Simulation summary

At the r2SCAN level, Ti2NbN3 [Immm] shows a Ti 3d PDOS at E$_{F}$ (states/eV/Ti atom) of 0.73, a Nb 4d PDOS at E$_{F}$ (states/eV/Nb atom) of 0.62 and a N 2p PDOS at E$_{F}$ (states/eV/N atom) of 0.12.
According to r²SCAN+rVV10, Rb2IrBrCl5 [I4mm] has an Ir 5d PDOS at E$_{F}$ (states/eV/Ir atom) of 3.31, a Br 4p PDOS at E$_{F}$ (states/eV/Br atom) of 0.50 and a Cl 3p PDOS at E$_{F}$ (states/eV/Cl atom) of 0.41.
At the r2SCAN level, Mg6 Pt1 Rh2 [P4$_{2}$/mnm, No. 136] shows a Rh 4d PDOS at E$_{F}$ (states/eV/Rh atom) of 0.60 and a Pt 5d PDOS at E$_{F}$ (states/eV/Pt atom) of 0.24.
At the r²SCAN+U level, Ca4 Co5 Fe3 O24 Sr4 [P1, No. 1] shows a Sr 4d PDOS at E$_{F}$ (states/eV/Sr atom) of 0.003, a Ca 3d PDOS at E$_{F}$ (states/eV/Ca atom) of 0.005, a Co 3d PDOS at E$_{F}$ (states/eV/Co atom) of 0.11, a Fe 3d PDOS at E$_{F}$ (states/eV/Fe atom) of 0.098 and an O 2p PDOS at E$_{F}$ (states/eV/O atom) of 0.12.
At the r2SCAN level, Pt4 Rh2 V1 [C2/m, No. 12] shows a V 3d PDOS at E$_{F}$ (states/eV/V atom) of 1.06, a Rh 4d PDOS at E$_{F}$ (states/eV/Rh atom) of 1.08 and a Pt 5d PDOS at E$_{F}$ (states/eV/Pt atom) of 0.77.
According to r²SCAN+U, Ba2Ti2O5 [P4/mmm] has a Ba 5d PDOS at E$_{F}$ (states/eV/Ba atom) of 0.066, a Ti 3d PDOS at E$_{F}$ (states/eV/Ti atom) of 0.39 and an O 2p PDOS at E$_{F}$ (states/eV/O atom) of 0.017.
At the r2SCAN level, Sc1 Sr1 Zn2 [P4/mmm, No. 123] shows a Sr 4d PDOS at E$_{F}$ (states/eV/Sr atom) of 0.72, a Sc 3d PDOS at E$_{F}$ (states/eV/Sc atom) of 1.07 and a Zn 3d PDOS at E$_{F}$ (states/eV/Zn atom) of 0.010.
According to r2SCAN, Ca8 Mg1 Pt2 [C2/m, No. 12] has a Ca 3d PDOS at E$_{F}$ (states/eV/Ca atom) of 0.62 and a Pt 5d PDOS at E$_{F}$ (states/eV/Pt atom) of 0.094.
At the r2SCAN level, S1 Ti1 [Pnma, No. 62] shows a Ti 3d PDOS at E$_{F}$ (states/eV/Ti atom) of 0.78 and a S 3p PDOS at E$_{F}$ (states/eV/S atom) of 0.045.
At the r2SCAN level, Ga3 Sn5 [P4/mmm, No. 123] shows a Ga 4s PDOS at E$_{F}$ (states/eV/Ga atom) of 0.12, a Ga 4p PDOS at E$_{F}$ (states/eV/Ga atom) of 0.35, a Sn 5s PDOS at E$_{F}$ (states/eV/Sn atom) of 0.091 and a Sn 5p PDOS at E$_{F}$ (states/eV/Sn atom) of 0.43.
At the r2SCAN level, Ce1 La3 N6 Nd2 [C2/m, No. 12] shows a La 5d PDOS at E$_{F}$ (states/eV/La atom) of 0.30, a La 4f PDOS at E$_{F}$ (states/eV/La atom) of 0.027, a Ce 5d PDOS at E$_{F}$ (states/eV/Ce atom) of 0.15, a Ce 4f PDOS at E$_{F}$ (states/eV/Ce atom) of 1.00, a Nd 5d PDOS at E$_{F}$ (states/eV/Nd atom) of 0.29 and a N 2p PDOS at E$_{F}$ (states/eV/N atom) of 0.031.
According to r2SCAN, Au5 Sb1 Sn4 [R$\bar{3}$m, No. 166] has an Au 5d PDOS at E$_{F}$ (states/eV/Au atom) of 0.10, a Sn 5s PDOS at E$_{F}$ (states/eV/Sn atom) of 0.074, a Sn 5p PDOS at E$_{F}$ (states/eV/Sn atom) of 0.61, a Sb 5s PDOS at E$_{F}$ (states/eV/Sb atom) of 0.038 and a Sb 5p PDOS at E$_{F}$ (states/eV/Sb atom) of 0.71.
According to r2SCAN, In1 Pd2 Sc2 [Immm, No. 71] has a Sc 3d PDOS at E$_{F}$ (states/eV/Sc atom) of 0.73, a Pd 4d PDOS at E$_{F}$ (states/eV/Pd atom) of 0.21, an In 5s PDOS at E$_{F}$ (states/eV/In atom) of 0.020 and an In 5p PDOS at E$_{F}$ (states/eV/In atom) of 0.65.
At the r2SCAN level, Co2 Ru1 Zr6 [Immm, No. 71] shows a Zr 4d PDOS at E$_{F}$ (states/eV/Zr atom) of 0.91, a Co 3d PDOS at E$_{F}$ (states/eV/Co atom) of 0.56 and a Ru 4d PDOS at E$_{F}$ (states/eV/Ru atom) of 0.34.
At the r2SCAN level, ordered Mg$_{0.25}$Zn$_{0.75}$ [R$\bar{3}$m, No. 166] shows a Zn 3d PDOS at E$_{F}$ (states/eV/Zn atom) of 0.006.
At the r2SCAN level, SrMgGe [P-62m] shows a Sr 4d PDOS at E$_{F}$ (states/eV/Sr atom) of 0.010, a Ge 4s PDOS at E$_{F}$ (states/eV/Ge atom) of 0.001 and a Ge 4p PDOS at E$_{F}$ (states/eV/Ge atom) of 0.025.
At the r²SCAN+rVV10 level, PdSnSe4 [P2/m] shows a Pd 4d PDOS at E$_{F}$ (states/eV/Pd atom) of 0.13, a Sn 5s PDOS at E$_{F}$ (states/eV/Sn atom) of 0.012, a Sn 5p PDOS at E$_{F}$ (states/eV/Sn atom) of 0.018 and a Se 4p PDOS at E$_{F}$ (states/eV/Se atom) of 0.10.
At the r2SCAN level, Mg3Ti2TaN6 [C2/m] shows a Ti 3d PDOS at E$_{F}$ (states/eV/Ti atom) of 0.70, a Ta 5d PDOS at E$_{F}$ (states/eV/Ta atom) of 0.46 and a N 2p PDOS at E$_{F}$ (states/eV/N atom) of 0.083.
According to r2SCAN, CaRhGa4 [Cmcm] has a Ca 3d PDOS at E$_{F}$ (states/eV/Ca atom) of 0.32, a Rh 4d PDOS at E$_{F}$ (states/eV/Rh atom) of 0.40, a Ga 4s PDOS at E$_{F}$ (states/eV/Ga atom) of 0.051 and a Ga 4p PDOS at E$_{F}$ (states/eV/Ga atom) of 0.30.
According to r2SCAN, Ag2 Ca1 F8 Rh1 [P2/m, No. 10] has an Ag 4d PDOS at E$_{F}$ (states/eV/Ag atom) of 0.61, a Ca 3d PDOS at E$_{F}$ (states/eV/Ca atom) of 0.007, a Rh 4d PDOS at E$_{F}$ (states/eV/Rh atom) of 1.16 and a F 2p PDOS at E$_{F}$ (states/eV/F atom) of 0.12.
According to r2SCAN, Bi2 Pt2 Y7 [Imm2, No. 44] has an Y 4d PDOS at E$_{F}$ (states/eV/Y atom) of 0.88, a Pt 5d PDOS at E$_{F}$ (states/eV/Pt atom) of 0.14, a Bi 6s PDOS at E$_{F}$ (states/eV/Bi atom) of 0.011 and a Bi 6p PDOS at E$_{F}$ (states/eV/Bi atom) of 0.11.
According to r2SCAN, C1 La2 Sb2 Sc2 [I4/mmm, No. 139] has a La 5d PDOS at E$_{F}$ (states/eV/La atom) of 1.16, a La 4f PDOS at E$_{F}$ (states/eV/La atom) of 0.092, a Sc 3d PDOS at E$_{F}$ (states/eV/Sc atom) of 0.70, a C 2p PDOS at E$_{F}$ (states/eV/C atom) of 0.081, a Sb 5s PDOS at E$_{F}$ (states/eV/Sb atom) of 0.005 and a Sb 5p PDOS at E$_{F}$ (states/eV/Sb atom) of 0.082.
At the r2SCAN level, Co1 Hf1 Ni1 Zn1 [F$\bar{4}$3m, No. 216] shows a Hf 5d PDOS at E$_{F}$ (states/eV/Hf atom) of 0.53, a Co 3d PDOS at E$_{F}$ (states/eV/Co atom) of 0.25, a Ni 3d PDOS at E$_{F}$ (states/eV/Ni atom) of 0.35 and a Zn 3d PDOS at E$_{F}$ (states/eV/Zn atom) of 0.013.
According to r2SCAN, La2IrCuSn4 [Amm2] has a La 5d PDOS at E$_{F}$ (states/eV/La atom) of 0.45, a La 4f PDOS at E$_{F}$ (states/eV/La atom) of 0.097, an Ir 5d PDOS at E$_{F}$ (states/eV/Ir atom) of 0.36, a Cu 3d PDOS at E$_{F}$ (states/eV/Cu atom) of 0.11, a Sn 5s PDOS at E$_{F}$ (states/eV/Sn atom) of 0.045 and a Sn 5p PDOS at E$_{F}$ (states/eV/Sn atom) of 0.26.
According to r2SCAN, Al6 Hf1 W1 [P4/mmm, No. 123] has a Hf 5d PDOS at E$_{F}$ (states/eV/Hf atom) of 0.77, a W 5d PDOS at E$_{F}$ (states/eV/W atom) of 0.76 and an Al 3p PDOS at E$_{F}$ (states/eV/Al atom) of 0.12.
At the r2SCAN level, Ni5 Sc1 Si2 [Immm, No. 71] shows a Sc 3d PDOS at E$_{F}$ (states/eV/Sc atom) of 0.46, a Ni 3d PDOS at E$_{F}$ (states/eV/Ni atom) of 0.49 and a Si 3p PDOS at E$_{F}$ (states/eV/Si atom) of 0.27.
According to r2SCAN, Ca1 Ga1 Mg3 [P2$_{1}$/m, No. 11] has a Ca 3d PDOS at E$_{F}$ (states/eV/Ca atom) of 0.56, a Ga 4s PDOS at E$_{F}$ (states/eV/Ga atom) of 0.021 and a Ga 4p PDOS at E$_{F}$ (states/eV/Ga atom) of 0.66.
According to r²SCAN+U, RaSrCu3AmO7 [Pmm2] has a Ra 6d PDOS at E$_{F}$ (states/eV/Ra atom) of 0.010, a Sr 4d PDOS at E$_{F}$ (states/eV/Sr atom) of 0.011, a Cu 3d PDOS at E$_{F}$ (states/eV/Cu atom) of 0.13, an Am 6d PDOS at E$_{F}$ (states/eV/Am atom) of 0.023, an Am 5f PDOS at E$_{F}$ (states/eV/Am atom) of 3.30 and an O 2p PDOS at E$_{F}$ (states/eV/O atom) of 0.14.
At the r2SCAN level, Au4 Pd3 Ti2 [C2/m, No. 12] shows a Ti 3d PDOS at E$_{F}$ (states/eV/Ti atom) of 0.89, a Pd 4d PDOS at E$_{F}$ (states/eV/Pd atom) of 0.20 and an Au 5d PDOS at E$_{F}$ (states/eV/Au atom) of 0.072.
At the r2SCAN level, Ti3BBi [Cmcm] shows a Ti 3d PDOS at E$_{F}$ (states/eV/Ti atom) of 1.00, a B 2p PDOS at E$_{F}$ (states/eV/B atom) of 0.087, a Bi 6s PDOS at E$_{F}$ (states/eV/Bi atom) of 0.007 and a Bi 6p PDOS at E$_{F}$ (states/eV/Bi atom) of 0.15.
According to r2SCAN, Ga1 Mo1 Nb1 Ti1 [P4mm, No. 99] has a Ti 3d PDOS at E$_{F}$ (states/eV/Ti atom) of 0.44, a Nb 4d PDOS at E$_{F}$ (states/eV/Nb atom) of 0.55, a Mo 4d PDOS at E$_{F}$ (states/eV/Mo atom) of 0.18, a Ga 4s PDOS at E$_{F}$ (states/eV/Ga atom) of 0.007 and a Ga 4p PDOS at E$_{F}$ (states/eV/Ga atom) of 0.15.
At the r²SCAN+rVV10 level, F1 La6 N1 Sn2 [Fm$\bar{3}$m, No. 225] shows a La 5d PDOS at E$_{F}$ (states/eV/La atom) of 1.12, a La 4f PDOS at E$_{F}$ (states/eV/La atom) of 0.20, a Sn 5s PDOS at E$_{F}$ (states/eV/Sn atom) of 0.012, a Sn 5p PDOS at E$_{F}$ (states/eV/Sn atom) of 0.32, a N 2p PDOS at E$_{F}$ (states/eV/N atom) of 0.085 and a F 2p PDOS at E$_{F}$ (states/eV/F atom) of 0.043.